Compound & Space group & Case & Method & Remark & Result \\
\hline
Au$_{2}$PbGa$_{2}$ & P6$_{3}$/mmc & - & r2SCAN meta-GGA & - & ΔH$_{f}$ -0.17 eV per atom \\
Cd$_{4}$Hg$_{2}$SeTe$_{5}$ & Cm & - & HSE12 & - & calculated energy gap 1.09 eV \\
Sr$_{3}$V$_{2}$O$_{8}$ & R$\bar{3}$m & - & DFT (PBEsol) & - & Hill shear modulus 36.65 GPa; aggregate Young's modulus Y (VRH) 96.78 GPa; elastic stiffness coefficient c$_{11}$ 122.5 GPa; elastic stiffness coefficient c$_{12}$ 52.96 GPa; elastic stiffness coefficient c$_{13}$ 69.71 GPa \\
Zr$_{3}$NbFe$_{2}$ & P4/mmm & - & HSE06 hybrid DFT & - & atomic volume 17.4 Å3/atom \\
CdSn$_{4}$Se$_{5}$ & I4/m & +0.75% biaxial strain in the (001) plane & DFT (PBEsol) & - & cell length a 9.365 angstrom; cell length c 5.897 angstrom; crystallographic density D$_{x}$ 6.308 g cm⁻³; average nearest-neighbor distance 2.889 angstrom; min. Sn–1NN distance 2.926 angstrom; first-shell Sn bond distance (max.) 3.114 angstrom \\
C$_{6}$H$_{8}$Cl$_{4}$Hg$_{2}$N$_{2}$ & P$\bar{1}$ & - & HSE06+D3(BJ) & - & ΔH$_{f}$ -0.29 eV per atom \\
NbMo$_{3}$CN$_{3}$ & P3m1 & - & TPSS & - & average DOS within approximately ±0.2 eV of the Fermi level 0.334 states/eV per atom \\
CrFe$_{3}$Se$_{4}$ & P$\bar{4}$3m & - & OFR2 & doubtful & magnetization M 1.00 μB/atom \\
LiCuAg3Zn4 & Imm2 & +0.5% biaxial strain in the (010) plane & GAM & - & average DOS within approximately ±0.2 eV of the Fermi level 0.278 states/eV per atom; elastic strain energy 0.240 meV/atom; average of the two in-plane principal stresses (tension taken as positive) 0.773 GPa \\
Pd$_{6}$Si & P4/mmm & on the lattice of Au6Si & DFT-LDA & - & average DOS within approximately ±0.2 eV of the Fermi level 0.771 states/eV per atom \\
Ag$_{3}$AuSb$_{4}$Te$_{4}$ & P1 & P1 order & r2SCAN meta-GGA & - & average DOS within approximately ±0.4 eV of the Fermi level 0.277 states/eV per atom \\
Zn3Ga3Si2TaO14 & P321 & - & MACE-MPA-0 (machine-learned potential) & - & lowest q = 0 optical phonon frequency ν$_{opt}$ (minus sign if imaginary) -105.7 cm⁻¹ \\